Computed values

When the neutral tin vacancy in cassiterite (SnO2) (24-atom simulation cell) is calculated with r2SCANh, the theoretical E_gap (HOMO-LUMO) is 0.000 eV, the cell spin magnetic moment is 4 μB and the largest local magnetic moment (spin contribution) is 0.567 μB.

We ran PET-MAD-S 1.6 (machine-learned potential) on monoclinic SnAl2CdSb4 (Cm) and found that its bulk modulus B0 is 46 GPa.

We ran PBE+D3(BJ) on an ultrathin sheet of 4H-CdI2 (layer count 1) and found that its hole eff. mass (directional harmonic avg.) is 0.747 m_0.

When an ultrathin sheet of SnS2 is calculated with r2SCAN+D3(BJ)-ATM, the ionization energy is 7.11 eV.

We ran LDA on the (001) surface of orthorhombic MoW2Si6 (C222) (19.8 Å thick) (remark: doubtful: it includes the strain energy of another functional's geometry) and found that its γ_surf is 2.31 J m-2.

When silicon at a substitutional site in a sheet of C (1.85% Si doping) is calculated with HSE06 (remark: doubtful: the k-mesh, or the interpolation on it, may be too coarse), the theoretical E_gap (HOMO-LUMO) is 0.190 eV.

We ran rev-vdW-DF2 on trigonal BiNbCl (P3m1) and found that its V/N is 23.4 Å³/atom.

We ran PBEsol on aluminum at the gallium position in rhombohedral GaInSe3 (R32) (1/6 substitution) and found that its substitution energy E_sub is -0.96 eV.

When the (001) surface of orthorhombic BaCl2 (Pnma) (14.0 Å thick) is calculated with PBEsol, the E_vac − E_CBM is 1.54 eV.

When the (001) surface of ZnSn2O5 (Cmcm) (5.1 Å film) is calculated with revTPSS, the ionization energy is 6.01 eV.

When an ultrathin sheet of tetragonal ordered Zn0.25Cd0.75Se (I-42m) (layer count 1) is calculated with GLLB-SC, the theoretical E_gap is 3.45 eV.

When orthorhombic Li16BC15 (Fmm2) is calculated with PBEsol, the theoretical largest Eg near the Fermi energy is 1.713 eV and the theoretical E_gap (HOMO-LUMO) is 0.906 eV.

We ran LDA on monoclinic IrCoCl6 (C2) and found that its CBM effective mass is 2.25 m_0.

We ran SevenNet-0 (machine-learned potential) on trigonal Al2TiLa3O9 (P-3m1) and found that its shear modulus (VRH average) is 70.65 GPa, its aggregate Young's modulus Y (VRH) is 186.8 GPa, its highest Γ-point phonon frequency of the simulation cell is 727.2 cm⁻¹, its mixing enthalpy with respect to Pm-3m LaAlO3 and Pm-3m LaTiO3 is 11.50 meV/atom, its Poisson's ratio (Hill) is 0.322 and its polycrystalline P-wave velocity is 6.501 km s⁻¹.

We ran PET-MAD-S 1.6 (machine-learned potential) on monoclinic Cd4ZnS4Se (Cm) and found that its S-wave velocity of the polycrystalline material is 1.929 km s⁻¹ and its Debye temperature (elastic) is 222.0 K.

We ran r2SCAN on the (11-20) surface of AgRu (P-6m2) (4.0 Å film) (remark: doubtful: it includes the strain energy of another functional's geometry) and found that its γ_surf is 1.68 J m-2.

We ran SevenNet-0 (machine-learned potential) on the (11-20) surface of trigonal AlBN2 (P3m1) (7.1 Å thick) and found that its γ_surf is 1.00 J m-2.

When Cu3Zn (R-3m) is calculated with LDA, the unit-cell parameter a is 2.541 Å, the c-axis lattice parameter is 24.56 Å, the volumetric mass density is 9.283 g/cm^3, the average distance from each atom to its closest neighbor is 2.500 Å and the shortest nearest-neighbor distance is 2.486 Å.

When arsenic at the tin position (next to 3 Ge and 1 Sn) in trigonal Sn3Ge2Si (P3m1) (1/12 substitution) is calculated with WC (remark: doubtful: it includes the strain energy of another functional's geometry), the substitution energy E_sub is 0.49 eV.

We ran PBEsol on orthorhombic Zn2SrBaO2S2 (Amm2) and found that its unit-cell parameter a is 5.952 Å, its b-axis length is 3.852 Å, its c-axis lattice parameter is 12.56 Å, its volumetric mass density is 5.211 g/cm^3, its average distance from each atom to its closest neighbor is 2.246 Å and its shortest nearest-neighbor distance is 1.967 Å.

When the (001) surface of Pt2Mo-type VNi2 (Immm) (11.3 Å film) is calculated with r2SCAN, the WF is 4.94 eV.

When a thin (001)-oriented layer of TiSi2 (ca. 9 Å thick, outermost titanium exchanged for hafnium) is calculated with SCAN, the density of electronic states g(E) within roughly 0.2 eV on either side of the Fermi level is 0.541 states/eV per atom.

We ran PBEsol on Al3P2As (P3m1) and found that its unit-cell parameter a is 3.920 Å, its c-axis lattice parameter is 9.605 Å, its volumetric mass density is 2.829 g/cm^3, its average distance from each atom to its closest neighbor is 2.384 Å and its shortest nearest-neighbor distance is 2.371 Å.

We ran RPBE on the neutral germanium vacancy in a sheet of ordered Sn0.5Ge0.5Se2 (relative to the pure elements, supercell of 36 atoms) (remark: doubtful: it includes the strain energy of another functional's geometry) and found that its defect formation enthalpy ΔHf is 1.50 eV.